Simulation summary

Calculations on the gas-phase dissociative electron attachment e⁻ + La(tBu)Cl2 → La(tBu)Cl⁻ (rearranged) + Cl with B2GP-PLYP-D3(BJ)//ωB97X-D3(BJ) (remark: not checked against measurements) yield a thermochemical threshold at 0 K of 4.48 eV. Calculations on interstitial O at the Σ11 (113)[1-10] symmetric tilt grain boundary in fluorite CoSi2 (2.13 solutes per nm² of boundary) with r²SCAN + Landauer transport (remark: this method missed its lab check on pure metals' clean boundaries; may not be converged) yield a segregation-induced change in GB specific resistance of 0.42 fΩ m², an areal resistance of 2.40 fΩ m², an average electron reflection coefficient of 65.8 % and an area-normalised Landauer conductance, G/A of 0.2741 ×10¹⁵ S/m². With ωB97X-D3(BJ), we obtain for gaseous MoCl(CO)3⁺ (triplet, cation of: tricarbonylchloromolybdenum) a Mo–Cl distance of 2.214 Å, a shortest Mo–C bond length (central atom to ligand) of 2.010 Å, a longest center-to-ligand Mo–C distance of 2.203 Å, a minimum bond angle θ(C–Mo–C) of 89 deg, a widest angle at molybdenum between two Mo–C bonds of 92 deg and a min ∠C-Mo-Cl of 102 deg. With DD-r²SCAN, we obtain for a Ca_Si center in 4H-carborundum (at the k site of Si, total magnetic moment 1 μ_B for q = -1 and 0 μ_B for q = -2) (remark: such values missed their lab check) a relaxation energy in charge state -1, from the equilibrium geometry of charge state -2 of 0.44 eV, a Huang–Rhys factor in charge state -1, starting from the geometry of charge state -2 of 8.1, a 1D effective phonon energy ħΩ, charge -1, -1/-2 CCD of 47 meV, a relaxation energy in charge state -2, from the equilibrium geometry of charge state -1 of 0.48 eV, a Huang–Rhys factor in charge state -2, starting from the geometry of charge state -1 of 8.6 and a 1D effective phonon energy ħΩ, charge -2, -1/-2 CCD of 50 meV. With DD-r²SCAN + one-dimensional multiphonon theory with HSE06 coupling, we obtain for a Si_N center in beta-trisilicon tetranitride (3-fold Si-coordinated N site, mean distance 1.74 Å, total magnetic moment 1 μB for q = 0 and 0 μB for q = -1, metastable configuration for q = 0) (remark: one charge is never the lowest (negative U); from an extrapolated curve; other routes probably dominate; depends on where the coupling is taken; such values missed their lab check badly, and real capture can be far faster) a hole capture cross section by direct multiphonon emission at room temperature for the defect in charge state -1 of 3.1e-23 cm². With DFT (r2SCAN), we obtain for a Zn atom (bonded to 4 O; 3.47 Å from the defect) at an O vacancy holding one H (charge +1; as H on metal; the missing O was bonded to 2 In and 2 Zn; nearest metals In at 1.9 Å, Zn at 2.5 Å, In at 2.6 Å, Zn at 3.0 Å and Zn at 3.4 Å) in amorphous indium gallium zinc oxide with an atomic ratio of In:Ga:Zn = 1:1:2 (remark: such values missed their lab check; a learned potential made the glass) a ⁶⁷Zn NQCC (C_Q) of 28.2 MHz and a η_Q of 0.65. With r²SCAN+rVV10//rev-vdW-DF2, we obtain for CHCHCHCHC on Ir(211) (remark: the same calculation in rev-vdW-DF2 missed its lab check) a formation energy referenced to gas-phase CH4 and H2 of 4.17 eV. With LAK on r²SCAN geometries, we obtain for an O atom (bonded to 1 In and 3 Zn; 3.08 Å from the defect) at an O vacancy (charge +2; the missing O was bonded to 1 In and 3 Zn; nearest metals Zn at 1.9 Å, In at 2.1 Å, Zn at 2.2 Å, Zn at 3.1 Å and Zn at 3.2 Å) in In-Zn-O in the amorphous phase (In:Zn at. ratio 1:1) (remark: such values missed their lab check; a learned potential made the glass; the sign means little, as η is near 1) a ¹⁷O quadrupole coupling C_Q (eQV_zz/h) of -1.07 MHz. Calculations on Zn on Cu's site in Cu (Fm-3m) with PBEsol + defect scattering theory yield a residual resistivity per atomic percent in the dilute limit of 0.256 μΩ cm per at.%. Calculations on OH* dissociation into H* and O* on the Si-terminated (10-11) surface of hexagonal MoSi2 with rev-vdW-DF2 (remark: this method missed its lab check) yield a reaction barrier measured from the adsorbed reactant of 0.86 eV. With LC-ωPBE-D3(BJ)/SMD//B3LYP-D4, we obtain for the aqueous reaction H3PO4 + Ga(OH)2(OGaF(OH)(H2O))(H2O) → P(O)(OH)2(OGaF(OH)(H2O)) + Ga(OH)3(H2O) (in pure water, 1 M undissociated molecules, continuum solvation only) (remark: checked against only a few measurements) a ΔG at 25 °C of 3.1 kJ/mol. Calculations on the NbF4(OH2) + F⁺ + 2e⁻ channel in the electron ionization of gas-phase NbF5(OH2) with ωB97M-V//ωB97X-D3(BJ) (remark: not checked against measurements) yield a thermochemical threshold at 0 K of 22.74 eV. With HSE06 ΔSCF on r²SCAN geometries, we obtain for a Ga atom (neighbours O at 1.81, 1.85, 1.89 and 1.90 Å; nearest metal Zn at 3.04 Å; 3.02 Å from the defect) at interstitial H (charge +1; as a hydroxyl; nearest metals Zn at 2.3 Å, Ga at 2.5 Å, In at 2.7 Å, Zn at 2.8 Å and Ga at 3.0 Å) in amorphous In-Ga-Zn oxide (In:Ga:Zn = 1:2:1) (remark: not checked against measurements; a learned potential made the glass; includes a lasting rearrangement of the glass; without the cell's charged background, about 0.2 eV higher per unit of positive charge) a ΔE_B(Ga 2p) with respect to the pristine-film Ga average of -0.25 eV. Calculations on [Ru(C6H4O2)(OH)(H2O)3](aq) (octahedral, doublet, ligand bound by 2 phenolic O; ligand, in any protonation state: catecholate) with ωB97M-V/SMD//B3LYP-D4 with 12 explicit outer waters yield a total IAO charge of the explicit outer hydration shell of 0.02 e. With PBE0-D3(BJ)/SMD//B3LYP-D4, we obtain for aqueous-phase scission of the silicon–germanium bond in SiHF2-GeH3 (a molecular model for SiGe) by the F⁻ ion (1 M etchant, 3 more waters treated explicitly, associative channel) (remark: this method missed its lab check) a Gibbs free energy of the reactant complex relative to the separated reactants at 25 °C of 45.3 kJ/mol, a ΔG for forming the first intermediate, an adduct, from the separate reactants at 25 °C of -8.5 kJ/mol, a Gibbs free energy of the second intermediate (adduct) relative to the separated reactants at 25 °C of 27.2 kJ/mol, a relative Gibbs energy of TS3 (Si-Ge scission, 25 °C, separated reactants = 0) of 39.5 kJ/mol, a G_rel of intermediate 3 (bond cleaved, new substituent on the central atom, 25 °C, zero at isolated reactants) of 14.6 kJ/mol and a Gibbs free energy of the product complex relative to the separated reactants at 25 °C of -96.7 kJ/mol. Calculations on the band of the symmetric N-C stretch of CH3 bonded to N (mixed with the rock of CH3 bonded to N; 2 modes per cell) at the reacting site before the step O-H* + O-Hf(C5H5)(NMe2)2* → (O)2Hf(C5H5)(NMe2)* + HNMe2 (earlier: HfCp(NMe2)3 binds at O-H and loses NMe2 as HNMe2) on amorphous SiO2 surface model (OH coverage = 4.1 nm⁻²) (slab model with a cell area of 1.5 nm²) with r²SCAN+rVV10 (remark: one small patch, and a learned potential made the glass) yield a bond length averaged over the stretching bonds of 1.461 Å, a longitudinal Cartesian force constant between the bonded atoms of 18.8 eV/Å² and a relative weight of the specified vibration in the band of 46 %. Calculations on the reaction C2H5O* → C2H4 + O* + H* at a full inhibitor layer of ethanol (bound by EtOH + OH* → C2H5O* + H2O; 4.5 per nm²) on hydroxylated monoclinic ZrO2(-111) facet bearing 4.5 bridging OH groups per square nanometer (1.33 nm² periodic slab model) with r²SCAN+rVV10 (remark: this method missed its lab check on layers' densities and losses) yield a kinetic barrier of 1.68 eV, a reaction energy with products adsorbed of 0.94 eV, an energy change of reaction, with the gaseous product released from the surface of 1.34 eV and an E_des of the gaseous product of 0.40 eV. With LAK on r²SCAN geometries, we obtain for crystalline silicon (Fd-3m) with 3.9×10²⁰ cm⁻³ of gallium impurities occupying 0.781% of the lattice sites (periodically repeated neutral dopants, lattice constants fixed at the undoped r2SCAN values, no SOC) (remark: not checked against measurements) a hole–dopant coupling strength (RMS matrix element × cell volume, Δk = 0.50 Å⁻¹, 0.23 eV from the VBM) of 53 eV Å³. With DD-PBE0, we obtain for the O-site F dopant in amorphous InGaZnO (In/Ga/Zn = 5/1/3) (O site with Ga–O = 1.88 Å and In–O = 2.16, 2.18, 2.23 Å before defect formation, E_F = E_CBM, chemical potentials from ½F2 and ½O2) (remark: a learned potential made the glass; not checked against measurements; one site in one model; includes a lasting rearrangement of the glass) a formation energy at charge -1 of 0.26 eV. Calculations on the (Si_Hf + O_i) complex in baddeleyite-type hafnium(IV) oxide (charge +1, at a 3-fold site of O, C1 symmetry, local vibrational mode: the only one, mainly a stretch of O-O) with HSE06 at r²SCAN's lattice (remark: its lab check passed, but had no case like this) yield a harmonic frequency of 1236 cm⁻¹. With transition-state theory on r²SCAN+rVV10, we obtain for the reaction Si-H* + Hf(OMe)4 → Si-Hf(OMe)3* + MeOH (ligand exchange on a hydrogen-ended surface) on Si(100)-(2×1), with one H on each dimer atom (1.18 nm² cell) (remark: not checked against measurements; the products lie above the transition state) a log10(k/s⁻¹) from the adsorbed state at 100 °C of -1.5, a log10(k/s⁻¹) from the adsorbed state at 200 °C of 1.5, a log10(k/s⁻¹) from the adsorbed state at 300 °C of 3.5 and a log10(k/s⁻¹) from the adsorbed state at 400 °C of 4.9. Calculations on gaseous CF3I (name: trifluoroiodomethane) with r²SCAN-D4//ωB97X-D3(BJ) (remark: not checked against measurements) yield an adiabatic electron affinity EA_ad of 1.39 eV and an anion vertical detachment energy of 2.72 eV. Calculations on the F adatom on Al(111) (F at 2.0 at./nm², strongest binding site) with rev-vdW-DF2 (remark: has an imaginary mode, so a lower structure may lie near) yield an imaginary vibrational frequency of F in the fixed host (lowest of three modes) of 119 cm⁻¹, an imaginary vibrational frequency of F in the fixed host (middle of three modes) of 77 cm⁻¹ and a F vibrational frequency (highest of three modes, frozen lattice) of 560 cm⁻¹. Calculations on antipolar orthorhombic (Pbca) ZrO2 with Gd on 6.25% of the cation sites, Ga on 6.25% of the cation sites and compensating vacancies on 3.12% of the O sites (stress-free, one quasi-random Zr28Gd2Ga2O62 cell) with r²SCAN+rVV10 (remark: not checked against measurements) yield an energy above the polar orthorhombic phase (Pca2_1) of -0.3 meV per formula unit.